Computed values

Within r2SCAN+rVV10, a free-standing α-PbO2-type (Pbcn) GeO2(001) slab with 6 cation layers (indices in the a, b, c = 4.3, 5.3, 4.8 Å setting, adsorbate-free) (remark: not checked against measurements) is found to have a diagonal component of the surface stress tensor along the 4.30 Å cell edge (tension positive) of -0.80 N/m and a surface stress τ transverse to the 4.30 Å unit-cell edge (τ > 0 tensile) of -5.67 N/m.